First-principles data

| crystal | symmetry | case | theory | remark | conduction-band effective mass [mₑ] | observed |
|---|---|---|---|---|---|---|
| Ge₅SiN₈ | I4̄ | (001) biaxial strain, ε = -1.2% | LDA | - | 0.28 | - |
| AlB₃N₂As₂ | Pmm2 | at 2 GPa | rev-vdW-DF2 | - | 0.45 | - |
| alpha-quartz silicon(IV) oxide | - | (0001) biaxial strain, ε = -1% | r2SCAN+rVV10 | - | 0.49 | SiO2 (amorphous): electron mass 0.5 m_e (film, tunnelling effective mass, thermally grown thin oxide, Fowler-Nordheim tunnelling) |
| GeMgO2 | P21/m | - | PW91 | doubtful | 0.85 | - |
| CsAlSeTe | Fmmm | - | PBE | - | 0.46 | - |
| Mg4ZrTiO8 | C2/m | - | WC | doubtful | 1.67 | - |
| W3MoSe6Te2 | Pmm2 | +1% uniaxial strain along [001] | LDA | doubtful: the k-points may have missed a band edge, or a crossing of bands | 0.60 | - |
| LiF | Fm-3m | at 20 GPa | GLLB-SC | - | 1.01 | - |
| Sr₂HfSnO₆ | Fm3̄m | - | rVV10 | - | 0.35 | - |
| Al₂AsSb | P4̄m2 | - | r2SCAN | - | 0.19 | - |
| Y₂SSe₂ | P6̄m2 | - | PBE | - | 0.83 | - |
| Y₂InGaO₆ | P6̄m2 | (0001) biaxial strain, ε = +2% | PBEsol | - | 0.37 | - |